Formula, System, Method, Remark, Adsorption energy before reaction (negative if bound) [eV], "Energy of reaction, separated reactants to product [eV]"
(2×1)-reconstructed Si(100) carrying one F on every dimer atom, "etch step F2(g) → F (on a further Si) + F (on its neighbour Si and a further Si), with the surface's Si-Si parted (the first reaction of F2 near the Ge-Si back bond of (*Si)2GeF2; once the site has reacted with 1 F2; Ge in place of the reacting Si atom), periodic surface cell, 1.18 nm² in area", r2SCAN+rVV10, not checked against measurements, -0.18, -5.68
"silanol-terminated alpha-cristobalite SiO2 (101) surface, 4.9 OH nm⁻², all single silanols", "etch step (*O)3Si(OH) + H2O(g) → (*O)2Si(OH)2 + *OH (H2O breaking the Si-O back bond), periodic surface cell, 1.63 nm² in area", ωB97M-V//r2SCAN+rVV10 with a CCSD(T) cluster correction, not checked against measurements, -0.66, 0.40